Relaxed structures from a DFT study of the reaction HCOOH* → COOH* + H* on Ir(111) precovered with 7.8 Cl per nm²

They can include metastable forms and reference structures, such as a clean host or a free molecule. Learned potentials proposed many of the starting structures, and made any amorphous part.

A slab (Cl8Ir96), relaxed in rev-vdW-DF2 with the first 64 atoms held:
104
Lattice="10.9144 0 0 -5.4572 9.4522 0 0 0 30" pbc="T T F"
Ir 1.364 0.788 6
Ir 4.093 0.788 6
Ir 6.822 0.788 6
Ir 9.55 0.788 6
Ir 0 3.151 6
Ir 2.729 3.151 6
Ir 5.457 3.151 6
Ir 8.186 3.151 6
Ir -1.364 5.514 6
Ir 1.364 5.514 6
Ir 4.093 5.514 6
Ir 6.822 5.514 6
Ir -2.729 7.877 6
Ir 0 7.877 6
Ir 2.729 7.877 6
Ir 5.457 7.877 6
Ir 0 0 8.228
Ir 2.729 0 8.228
Ir 5.457 0 8.228
Ir 8.186 0 8.228
Ir -1.364 2.363 8.228
Ir 1.364 2.363 8.228
Ir 4.093 2.363 8.228
Ir 6.822 2.363 8.228
Ir -2.729 4.726 8.228
Ir 0 4.726 8.228
Ir 2.729 4.726 8.228
Ir 5.457 4.726 8.228
Ir -4.093 7.089 8.228
Ir -1.364 7.089 8.228
Ir 1.364 7.089 8.228
Ir 4.093 7.089 8.228
Ir 0 1.575 10.456
Ir 2.729 1.575 10.456
Ir 5.457 1.575 10.456
Ir 8.186 1.575 10.456
Ir -1.364 3.938 10.456
Ir 1.364 3.938 10.456
Ir 4.093 3.938 10.456
Ir 6.822 3.938 10.456
Ir -2.729 6.301 10.456
Ir 0 6.301 10.456
Ir 2.729 6.301 10.456
Ir 5.457 6.301 10.456
Ir -4.093 8.665 10.456
Ir -1.364 8.665 10.456
Ir 1.364 8.665 10.456
Ir 4.093 8.665 10.456
Ir 1.364 0.788 12.684
Ir 4.093 0.788 12.684
Ir 6.822 0.788 12.684
Ir 9.55 0.788 12.684
Ir 0 3.151 12.684
Ir 2.729 3.151 12.684
Ir 5.457 3.151 12.684
Ir 8.186 3.151 12.684
Ir -1.364 5.514 12.684
Ir 1.364 5.514 12.684
Ir 4.093 5.514 12.684
Ir 6.822 5.514 12.684
Ir -2.729 7.877 12.684
Ir 0 7.877 12.684
Ir 2.729 7.877 12.684
Ir 5.457 7.877 12.684
Ir 0.025 0.006 14.888
Ir 2.742 0.007 14.944
Ir 5.446 0.002 14.882
Ir -1.354 2.361 14.913
Ir 6.815 2.369 14.88
Ir -2.723 4.731 14.882
Ir 5.455 4.72 14.946
Ir -4.094 7.09 14.854
Ir -1.362 7.082 14.882
Ir 1.368 7.092 14.917
Ir 4.102 7.093 14.925
Ir 2.738 9.446 14.872
Ir 1.373 2.367 14.984
Ir 4.09 2.366 14.97
Ir 0.01 4.72 14.959
Ir 2.729 4.703 14.953
Ir 8.188 1.574 17.004
Ir -2.74 6.301 17.014
Ir 0.005 1.551 17.104
Ir 5.457 1.568 17.071
Ir -1.371 3.948 17.097
Ir 6.845 3.945 17.083
Ir 0.009 6.305 17.099
Ir 2.74 6.318 17.072
Ir 5.451 6.308 17.083
Ir -4.066 8.638 17.053
Ir -1.354 8.632 17.083
Ir 1.408 8.638 17.056
Ir 4.109 8.652 17.099
Ir 2.747 1.546 17.168
Ir 4.119 3.949 17.164
Ir 1.348 3.951 17.175
Cl 6.72 0.755 19
Cl 10.138 0.474 19.137
Cl 8.218 3.904 19.141
Cl 6.67 7.12 19.065
Cl -0.708 7.411 19.147
Cl 2.801 1.174 19.441
Cl 4.428 4.13 19.441
Cl 1.085 4.101 19.456
